Experimentally, Tm (P63/mmc) has a saturation moment per atom of 7.14 μB.
Q: What does DFT-r2SCAN give for hcp Tm [P63/mmc]?
A: The magnetic moment per atom is 1.16 μB per atom.

Q: What does PBE+D3(BJ) give for LiNbO3-type magnesium metasilicate (uniaxial [11̄00] strain of -0.8%)?
A: The ΔE vs. the undeformed cell is 0.711 meV atom⁻¹ and the σ (uniaxial, tension positive) is -3.323 GPa.

Task: estimate the DFT-PBEsol result for ordered YIn₀.₅Ga₀.₅O₃ [P6̄m2, No. 187] ((0001) biaxial strain, ε = -2%).
Answer: direction-averaged hole mass m_h (harmonic mean) 1.262 m₀, ΔE vs. the undeformed cell 8.268 meV atom⁻¹ and avg. in-plane stress (+ = tension) -5.044 GPa

Q: What does DFT-PBE give for a sheet of SnTe?
A: The E_vac − E_VBM is 4.13 eV.

Task: estimate the DFT-r2SCAN result for Ta₃WMo₂ [Amm2, No. 38] (uniaxial [010] strain of -0.75%).
Answer: longest center-to-vertex distance in the W coordination polyhedron 2.815 Å and strain averaged over the two transverse directions 0.245 %

Task: estimate the DFT-PBEsol result for Ba2ZrPbO6 [Fm-3m] (+2% biaxial strain in the (111) plane, other dimensions held).
Answer: lowest zone-center optical phonon frequency (negative if imaginary) -97.28 cm-1, average electronic part of the relative permittivity 5.353 and orientationally averaged refractive index in the long-wavelength limit 2.314

Q: What does GFN1-xTB (tight binding) give for NbW3S8 [Pmm2] (-1% biaxial strain in the (010) plane)?
A: The average volume per atom is 16.6 Å3/atom.

Q: What does DFT (LDA) give for ordered NiGe₀.₂₅Si₀.₇₅ [R3, No. 146] (+3% biaxial (101̄0) strain at constant perpendicular cell length)?
A: The electronic DOS in a window of about ±0.2 eV centered on the Fermi energy is 0.403 states/eV per atom.